According to DFT (PBE), a neutral O-site vacancy (V_O) (site 2 of 3) in Mn5O8 (space group C2/m) (26-atom supercell, Mn-rich conditions) has a defect formation energy of 0.86 eV.
At the DFT-LDA level, zinc-blende AlP(110) surface (11.6 Å thin film) (remark: doubtful: it includes the strain energy of another functional's geometry) shows a surface energy per unit area of 1.08 J m⁻².
At the LDA+U level, ordered SnZr0.5Ti0.5O3 (space group P4mm) (remark: doubtful: it relaxed to a cell whose proportions differ from the given one's by over 8%) shows an electron band mass of 0.30 m_e.
At the PET-OMAD-S (machine-learned potential) level, a neutral P-on-Al antisite defect (P_Al) in ordered In0.5Al0.5As0.75P0.25 (space group Fmm2) (40-atom supercell, referenced to the pure elements) shows a defect formation energy of 2.38 eV.
At the DFT (PBE) level, the (101) surface of AuTl2 (space group I4/mcm) (11.4 Å film) shows a mean nearest-neighbour distance of 2.970 Å, a distance between the top and bottom atomic planes of the slab of 10.09 Å and a shortest interatomic distance of 2.863 Å.
At the WC level, a neutral C vacancy (next to 3 C) in SiC (space group Cm) (30-atom cell, Si-rich) (remark: doubtful: it includes the strain energy of another functional's geometry) shows a defect formation energy of 1.43 eV.
At the DFT (PBE) level, the (010) surface of CoNiSi2 (space group Pmc21) (23.0 Å film) shows a workfunction of 3.89 eV.
At the r2SCAN meta-GGA level, C substituting for P (site 1 of 2) in GaAlP2 (space group Pmc21) (1 in 16) shows a substitution energy E_sub of 2.72 eV.
At the DFT (PBEsol) level, Y4InN5(010) surface (space group Immm) (7.3 Å thin film) shows an E_vac − E_CBM of 2.77 eV.
At the DFT (PBE) level, a neutral H interstitial (H_i) in ordered Sn0.5Si4.5C (space group Cm) (36-atom supercell, referenced to the pure elements) (remark: doubtful: it includes the strain energy of another functional's geometry) shows a defect formation energy of 0.24 eV.
At the DFT (PBEsol) level, Ga2AsBr (space group Pmn21) shows a K0 of 28 GPa.
According to DFT (PBEsol), FeSi-type AlPt(001) surface (9.7 Å thin film) has a mean nearest-neighbour distance of 2.538 Å, a distance between the top and bottom atomic planes of the slab of 8.010 Å and a shortest interatomic distance of 2.497 Å.
At the r2SCAN+rVV10 level, Mn3Ir (space group P63/mmc) shows a calculated E_gap of 0.00 eV. In the lab, Mn3Ir (L12 (AuCu3 type), Pm-3m) shows a band gap of 0 eV (metallic, no gap).
According to LDA (VWN), NiSi (space group Pmmn) has a density of states at the Fermi energy of 0.272 states/eV per atom and a mean Fermi speed of 5.897 10⁵ m/s.
At the DFT (PBEsol) level, N on the O site (N_O) (site 1 of 2) in Mg3TeO6 (space group R-3) (1/24 substitution) (remark: doubtful) shows a largest local spin magnetic moment μ_spin of 0.561 μB.
At the rSCAN level, Zn on the Be site (Zn_Be) (site 3 of 3) in Be5Fe2Al4 (space group C2/m) (1/15 substitution) shows a mean density of states in a window of roughly ±0.4 eV centred on EF of 0.352 states/eV per atom.
At the DFT (PBEsol) level, TiNiSi2(100) surface (space group Pmmn) (5.8 Å thin film) shows a surface energy per unit area of 1.50 J m⁻².
According to PBE+D3(BJ), a two-dimensional crystal of TiCrI6 (space group R3) (thickness 1 layer) has an E_form of -0.84 eV/atom.
At the DFT-LDA level, In5GaN3As3 (space group P31m) shows a mean density of states in a window of roughly ±0.4 eV centred on EF of 0.219 states/eV per atom, a VRH shear modulus G of 26.36 GPa, a VRH Young's modulus of 71.50 GPa, a c11 of 110.9 GPa, a c12 of 64.46 GPa and a c13 of 59.34 GPa.
At the revPBE level, substitutional Mo (Mo_W) in bcc W (1/32 substitution) shows a mean density of states in a window of roughly ±0.4 eV centred on EF of 0.458 states/eV per atom.
According to MACE-MPA-0 (machine-learned potential), Ti3Co3Ge2Si (space group P-6) has a c44 of 106.7 GPa.
At the DFT (PBEsol) level, ordered Hf0.25Zr0.25Ti0.5O2 (space group P1) (remark: doubtful: the pseudopotential, basis or grid may have caused an error) shows a ρ of 6.328 g/cm3, a cell parameter a of 4.944 Å, a lattice constant b of 4.952 Å, a c of 5.323 Å and an average distance between Hf and its 7 nearest neighbours of 2.134 Å.
At the DFT (PBE) level, LaPd2Al2(100) surface (space group P4/nmm) (4.4 Å thin film) (remark: doubtful: it includes the strain energy of another functional's geometry) shows a surface energy per unit area of 1.18 J m⁻².
According to DFT (PBEsol), Bi on the Te site (Bi_Te) in a sheet of MoSTe (1/12 substitution) has a substitution energy E_sub of 1.38 eV.
According to DFT (PBEsol), Ga on the Si site (Ga_Si) (site 4 of 5) in Ge7Si5 (space group P3m1) (1/15 substitution) has a substitution energy E_sub of 0.27 eV.
At the SevenNet-l3i5 (machine-learned potential) level, a neutral O interstitial (O_i) in epsilon-Ti2N (space group P42/mnm) (24-atom supercell, N-rich conditions) shows a defect formation energy of -4.05 eV.
According to vdW-DF-cx, Mn substituting for Ni in NiCu2 (space group Fm-3m) (1 in 8) (remark: doubtful: the moment doesn't fit the electron count, so bands are partly filled on this k-mesh) has a M_tot per cell of 3.82 μB and a largest local spin magnetic moment μ_spin of 3.679 μB.
According to DFT-LDA, B4AsN3 (space group P-43m) has a volume per atom of 7.5 Å³/atom.
According to RPBE, Cu2O (space group Pn-3m) (remark: doubtful: it includes the strain energy of another functional's geometry) has an E_form of -0.31 eV/atom. In experiments on Cu2O (Pn-3m), the formation enthalpy is -168.6 kJ/mol (cubic).
According to DFT (PBEsol), Sb substituting for S in a sheet of In2SeS (25% Sb) has a M_tot per cell of 0.998 μB and a largest local spin magnetic moment μ_spin of 0.136 μB.
According to DFT (PBEsol), Ti3CN2(010) surface (space group Cmmm) (12.7 Å thin film) has a surface energy per unit area of 1.68 J m⁻².
At the DFT (PBE) level, a two-dimensional crystal of ordered GeS0.5Se0.25Te0.25 (space group Pm) (2-layer-thick film) shows a calculated E_gap of 0.35 eV.